DFT results

When Sr4CuAg3Zn2 (Cm) is calculated with GGA-PBEsol, the density of states within about 0.4 eV of the Fermi energy is 0.547 states/eV per atom, the Γ-point frequency of the computational cell's topmost phonon branch is 189.2 1/cm and the mixing energy relative to Sr2Cu2Zn and Sr2Ag2Zn in the Immm structure is 4.247 meV per atom.
We ran r2SCAN+SOC on a Ru substitutional in gold (Fm-3m) (site fraction 1/27) and found that its density of states within about 0.4 eV of the Fermi energy is 0.434 states/eV per atom.
When Hf3ZrC4 (P4/mmm) is calculated with GGA-PBEsol, the density of states within about 0.4 eV of the Fermi energy is 0.148 states/eV per atom.
When 2H-niobium diselenide is calculated with PBEsol+SOC, the density of states within about 0.4 eV of the Fermi energy is 0.734 states/eV per atom.
When a neutral Ir vacancy in IrRh6Zn (P4/mmm) (32 atoms per supercell) is calculated with LDA, the density of states within about 0.4 eV of the Fermi energy is 1.164 states/eV per atom.
We ran r2SCAN+SOC on an Ag-for-Cu substitution (site 1 of 3) in Zr2NiCu3Si4 (P-4m2) (site fraction 1/12) and found that its density of states within about 0.4 eV of the Fermi energy is 0.240 states/eV per atom.
When a neutral Mo vacancy (next to 2 Mo and 6 Ru) in W3Mo3Ru7 (R3m) (52 atoms per supercell) is calculated with HSE06, the density of states within about 0.4 eV of the Fermi energy is 0.762 states/eV per atom.
We ran r²SCAN on a neutral Bi vacancy in AuNiBi (F-43m) (24 atoms per supercell) and found that its density of states within about 0.4 eV of the Fermi energy is 0.624 states/eV per atom.